Calculated properties

BaBiNaNbO6 (space group F-43m, cubic), pressurized to 16 GPa
functional: r2SCAN
unit-cell parameter a: 8.121 Å
calculated density: 6.923 g/cm³
⟨dNN⟩: 2.141 Å
shortest Ba–neighbor distance in the first coordination shell: 2.873 Å
longest Ba–neighbour distance in the first coordination sphere: 2.873 Å
volumetric strain: -8.677 %